DFT results

rhombohedral GeTe, tellurium-site carbon (CTe) | DD-RSH-CAM (remark: a further charge may be stable; this method missed its lab check) | highest stable charge: 0.00 e | lowest stable charge: -2 e
monoclinic As$_2$Te$_3$, carbon interstitial ($\mathrm{C_{i}}$) | HSE (remark: a further charge may be stable; a charge may not be stable; a lower state may be missing; this method missed its lab check) | highest stable charge: 4 e